Simulation summary

the reaction IrF6* → IrF5* + F* on Ir(211) precovered with 6.4 CH3 per nm², 1.09 nm² cell | rev-vdW-DF2 | d(Ir–F) at the transition state for the bond being cleaved 2.43 Å | absolute value of the transition-state imaginary frequency, frozen slab 133 cm⁻¹ | net atomic Bader charges summed over the adsorbate in the transition state -1.59 e | zero-point vibrational energy correction to the forward reaction barrier -0.02 eV